Simulation summary

With r²SCAN, we obtain for a Ba_W center in tungsten oxide WO3 (P21/c, No. 14) a distance from the Ba atom to its nearest neighbour, O (charge 0) of 2.44 Å, a displacement of the Ba atom from the lattice site (charge 0) of 1.00 Å, a distance from the Ba atom to its nearest neighbour, O (charge -2) of 2.42 Å, a displacement of the Ba atom from the lattice site (charge -2) of 0.64 Å, a distance from the Ba atom to its nearest neighbour, O (charge -4) of 2.36 Å and a displacement of the Ba atom from the lattice site (charge -4) of 0.53 Å.
Calculations on a Ba_Mg center in ordered Mg0.5Zn0.5O (Pmc21, No. 26) (alloy with ordered site occupancies) with r²SCAN yield a distance from the Ba atom to its nearest neighbour, O (charge +1) of 2.39 Å, a displacement of the Ba atom from the lattice site (charge +1) of 0.17 Å, a distance from the Ba atom to its nearest neighbour, O (charge 0) of 2.44 Å and a displacement of the Ba atom from the lattice site (charge 0) of 0.15 Å.
With r²SCAN, we obtain for a Ba_Hf center in t-HfO2 (remark: this charge state isn't settled) a distance from the Ba atom to its nearest neighbour, O (charge 0) of 2.51 Å, a displacement of the Ba atom from the lattice site (charge 0) of 0.21 Å, a distance from the Ba atom to its nearest neighbour, O (charge -2) of 2.49 Å, a displacement of the Ba atom from the lattice site (charge -2) of 0.00 Å, a distance from the Ba atom to its nearest neighbour, O (charge -4) of 2.46 Å and a displacement of the Ba atom from the lattice site (charge -4) of 0.03 Å.